Computed values

| Formula | Space group | Functional | Remark | Mean atomic volume [Å³/atom] |
|---|---|---|---|---|
| WCo5 | Cmmm, #65 | EAM (force field) | doubtful: it relaxed to a cell whose proportions differ from the given one's by over 8% | 12 |